First-principles data

Task: estimate the DFT (r2SCAN) result for CdHgTe2 [P4/mmm, tetragonal] (uniaxial strain ∥ [001]: -0.75%).
Answer: density of electronic states g(E) within roughly 0.2 eV on either side of the Fermi level 0.405 states/eV per atom

Q: What does DFT (PBE) give for Sr2ZrRuO6 [C2/m, monoclinic] (+1.5% strain along [100], no Poisson relaxation)?
A: The density of electronic states g(E) within roughly 0.2 eV on either side of the Fermi level is 0.274 states/eV per atom, the spin polarization ratio near the Fermi energy is -98.43 %, the maximum spin magnetic moment on a single atom is 1.349 Bohr magnetons, the energy difference ΔE with respect to the unstrained lattice is 2.406 meV/atom and the longitudinal stress in uniaxial tension (+) or compression (−) is 3.723 GPa.